First-principles data

Within PET-OMat-S (machine-learned potential), Bi₂SrZr in R3̄m, #166 is found to have a C44 of 37.43 GPa, a ν_VRH of 0.333, a longitudinal wave speed cL in a polycrystal of 3.019 km/s, a polycrystalline shear wave velocity of 1.511 km/s and a Debye temperature derived from elastic moduli of 158.1 K.
Within SevenNet-0 (machine-learned potential), AsIn₃PSb in P3m1, #156 is found to have a C44 of 12.39 GPa, a ν_VRH of 0.344, an empirically predicted hardness HV of 2.074 GPa, a longitudinal wave speed cL in a polycrystal of 3.347 km/s, a polycrystalline shear wave velocity of 1.632 km/s and a Debye temperature derived from elastic moduli of 174.3 K.
Pb2SSe in P3m1 was studied in PET-MAD-S 1.6 (machine-learned potential), where its C44 equals 30.10 GPa, its ν_VRH equals 0.109, its longitudinal wave speed cL in a polycrystal equals 2.533 km/s, its polycrystalline shear wave velocity equals 1.677 km/s and its Debye temperature derived from elastic moduli equals 178.7 K.
Al₄Co in R3̄m, #166 was studied in MEAM (force field), where its C44 equals 48.61 GPa.